DFT results

Nb10Ge7 (P-31m), neutral Nb vacancy (V(Nb))
functional: DFT (r2SCAN)
change of the net moment by a vacancy: 0.00 μB

GaSe2 (Fdd2)
functional: DFT (r2SCAN)
bulk modulus: 39 GPa

InAsSe (Pnma)
functional: hybrid DFT (HSE06)
calculated band gap: 1.33 eV

CaMo5O8 (P21/c)
functional: DFT (r2SCAN)
bulk modulus: 182 GPa

ScNiCu (Imma), (013)-oriented surface, nonmagnetic calculation
functional: DFT (r2SCAN)
surface energy: 1.78 J/m2

PrHgTl (P-62m)
functional: DFT (r2SCAN)
energy of formation: -0.45 eV/atom

CrPt11Ge24 (P2/m)
functional: DFT (r2SCAN)
largest atomic moment: 2.76 μB
magnetisation: 0.00 T
size of the spin polarisation at Fermi level: 0.00 %
lead of parallel spins over the best other order: -12 meV per magnetic atom

In24RhSi23O72 (C2)
functional: DFT (r2SCAN)
volume: 13.4 Å³/atom